Computed values

Calculations on the yttrium scandium indium nitride Y₂ScInN₄ (No. 160) with r2SCAN meta-GGA yield a unit-cell edge length a of 3.372 Å and a c-axis length of 32.51 Å.
Calculations on Br₂CdI₄InRb (No. 5) with GGA-PBEsol yield a static relative permittivity of 8.3.
Calculations on neutral vanadium on the molybdenum site (next to 4 Ge, 8 Mo and 2 V) in vanadium molybdenum germanide VMo₅Ge₂ (No. 115) (calculated in a cell of 32 atoms) with DFT-LDA yield a N(E) within ~0.4 eV of EF of 0.516 states/eV per atom.
With HSE06 hybrid DFT, we obtain for the (11-20) surface of In3AlO6 (P-6m2) (6.8 Å film) a surface energy σ of 1.02 J/m².
With r2SCAN meta-GGA, we obtain for the point defect Mn_Sn in ilmenite-type CdO₃Sn (1/8 substitution) a total magnetization of the cell of 3 μB and a largest atomic spin magnetic moment of 2.679 μB.
Calculations on the Pt-Ag-Hg-Cu compound PtAg₂Hg₂Cu₃ (No. 47) with SevenNet-0 (machine-learned potential) yield a volume per atom of 16.5 Å³ per atom.
With DFT-LDA, we obtain for the (010) facet of barium tin sulfide BaSnS₃ (No. 62) (3.9-Å-thick slab) a calculated minimum vertical band gap of 2.609 eV.
With PET-OMat-S (machine-learned potential), we obtain for the point defect V_Pt (q = 0) in Co-Pt-Ni compound Co₄PtNi (No. 191) (36-atom cell, μi = μi(pure element)) a formation energy E_f of 1.88 eV.